Simulation summary

According to r²SCAN, MgPtAu4 in No. 65 has a crystal density of 16.54 g/cm³, a cohesive energy (E_coh) of 3.85 eV atom⁻¹ and a N(EF) of 0.25 per eV per atom.